First-principles data

| Crystal | Symmetry | Case | Functional | Remark | Result |
|---|---|---|---|---|---|
| 1T-PtSSe | - | chlorine at the sulfur position (ClS), doped with 11.1% chlorine | rev-vdW-DF2 | - | mean density of states in a window of roughly ±0.4 eV centred on EF 0.261 states/eV per atom |
| BaCdO2 | P4/mmm | - | PBE+D3(BJ) | doubtful | mean density of states in a window of roughly ±0.4 eV centred on EF 0.120 states/eV per atom |
| Sr2Pd2In | P-1 | Hg substituting for In, 1 in 6 | PBE | - | mean density of states in a window of roughly ±0.4 eV centred on EF 0.467 states/eV per atom |
| Ga4As3Bi | Pmm2, No. 25 | - | PW91 | - | mean density of states in a window of roughly ±0.4 eV centred on EF 0.038 states/eV per atom |
| TaZrCN | P4/mmm, No. 123 | oxygen at the nitrogen position (ON), site fraction 1/8 | PBEsol | - | mean density of states in a window of roughly ±0.4 eV centred on EF 0.326 states/eV per atom |
| B2 CoAl | Pm-3m | Zn substituting for Al, 12.5% Zn | PBE | - | mean density of states in a window of roughly ±0.4 eV centred on EF 0.429 states/eV per atom |
| GdS | Fm-3m, No. 225 | - | r2SCAN | not the ground state | mean density of states in a window of roughly ±0.4 eV centred on EF 0.561 states/eV per atom; spin polarization ratio near the Fermi energy -19.08 %; maximum spin magnetic moment on a single atom 6.982 Bohr magnetons |
| VCoSi | Pnma | - | PBE | - | mean density of states in a window of roughly ±0.4 eV centred on EF 0.802 states/eV per atom |